Calculated properties

compound & symmetry & theory & G-modulus [GPa] & modulus of elasticity in tension [GPa] \\
\hline
bixbyite-type Zr2ON2 & Ibca, no. 73 & r2SCAN & 100 & 260 \\
Ca3HfSn2N6 & P-3m1, no. 164 & r2SCAN+rVV10 & 119 & 288 \\
CsAuP & Cmce, no. 64 & r2SCAN+rVV10 & 11 & 28 \\
NiMn5N5 & P4/nmm & r2SCAN & 112 & 281 \\